Q: What does DFT (r2SCAN) give for KBiF6 [Ia-3]?
A: The energy of formation is -2.38 eV/atom.

Q: What does DFT (r2SCAN) give for BaNiPdGe2 [I-4m2, no. 119]?
A: The energy of formation is -0.56 eV/atom.

Task: estimate the r²SCAN+rVV10 result for Ra3PoSe2 [P-3m1, no. 164].
Answer: mean Bader basin volume (Ra) 34.2 Å³, mean Bader basin volume (Po) 59.4 Å³ and mean Bader basin volume (Se) 46.6 Å³

Q: What does DFT (r2SCAN) give for MnRu5Ga6 [Immm, no. 71]?
A: The mean Bader charge (Mn) is 0.60 e, the mean Bader charge (Ru) is -0.68 e and the mean Bader charge (Ga) is 0.46 e.

Task: estimate the DFT (r2SCAN) result for LaSn4 [Imma].
Answer: interband ε2 (0.5 eV) 156, interband ε2 (0.75 eV) 97, interband ε2 (1 eV) 68, interband ε2 (1.25 eV) 47, interband ε2 (1.5 eV) 34 and interband ε2 (2 eV) 22

Task: estimate the DFT (r2SCAN) result for LaNb2Al4 [I4/mmm, no. 139].
Answer: unscreened plasma energy of free electrons 3.66 eV, least unscreened plasma energy over polarisations 3.33 eV, lowest plasmon 15.39 eV, sunlight absorbed by an opaque piece 44 %, daylight through a 10 nm film 21 % and width of hyperbolic range 0.00 eV

Q: What does DFT (r2SCAN) give for Y4ZnSi3 [Pmm2]?
A: The resistivity times mean free path along worst axis is 68.2 ×10⁻¹⁶ Ω m² and the spin polarisation of current is 54 %.

Q: What does DFT (r2SCAN) give for Pd3PtIn4 [R3]?
A: The field gradient Vzz (Pd) is -0.77 ×10²¹ V/m², the field gradient's asymmetry (Pd) is 0.79, the quadrupole coupling size (Pd) is 12.3 MHz and the highest NQR line (Pd) is 3.37 MHz.